Simulation summary

Crystal  Space group  Theory  E_hull (compound itself excluded from the hull) [meV per atom]
CaSiF6  Pn-3  r2SCAN  -63
La3In2Al3O12  Ia-3d  r2SCAN  38